We ran HSE06+D3 on Cs2S [P-3m1] and found that its calculated electronic band gap is 2.9 eV.
When Al$_4$Si$_3$N$_8$ [R3m] is calculated with HSE06, the calculated electronic band gap is 2.7 eV.